Simulation summary

Formula; System; Functional; Remark; Core-level Cl 2p3/2 binding-energy shift (relative to Cl bonded to Mo in gaseous MoOCl4) [eV]
amorphous SiO2 with 4.1 OH per nm²; "Cl atom (bonded to Mo; one of 4 alike) of intact adsorbed MoOCl4, coverage 0.69 per nm²"; PBEsol ΔSCF on r2SCAN+rVV10 geometries; "not checked against measurements; one small patch, and a learned potential made the glass; the surface is metastable, as it has a lower form"; -1.05